First-principles data

Crystal, Symmetry, Functional, Result
Ba2Pd3Ge5, No. 72, r²SCAN, ρλ along the worst axis 31.6 ×10⁻¹⁶ Ω m²
samarium tritelluride, No. 63, r2SCAN+rVV10, density of electronic states at εF 0.20 per eV per atom
TaVRhPt, No. 47, r²SCAN, absolute local spin moment on V including SOC 1.40 μB
Dy3Pd2Ga9, No. 71, r²SCAN, density of electronic states at εF 0.17 per eV per atom